Computed values

At the r2SCAN meta-GGA level, BaRuV₂O₈ (C2/m, monoclinic) shows a convex hull distance ΔE_hull of 26 meV atom⁻¹, a cohesive energy (E_coh) of 5.77 eV atom⁻¹ and a volumetric mass density of 4.24 g/cm³.

According to r2SCAN meta-GGA, Ti₄Mn₂In₅ (P2/m, monoclinic) has a convex hull distance ΔE_hull of 45 meV atom⁻¹.